Simulation summary

formula  symmetry  system  functional  remark  γ$_{surf}$ [J m-2]
FePt$_5$(10$\bar{1}$0) surface  P$\bar{6}$2m  film thickness 8.2 Å  HSE06 hybrid DFT  doubtful: it includes the strain energy of another functional's geometry  2.1